With r2SCAN ΔSCF on r2SCAN+rVV10 geometries, we obtain for an F atom (bonded to B, and to Hf of the surface) of intact adsorbed BF3 on fluorinated monoclinic HfO2(-111), with 18.3 F per nm² (coverage 0.76 per nm²) (remark: its lab check passed, but had no case like this; the surface is metastable, as it has a lower form; a bond of the surface opens) a F 1s core ionization energy (relative to the vacuum level of the surface with no adsorbate, calibrated using one experimental peak) of 693.39 eV.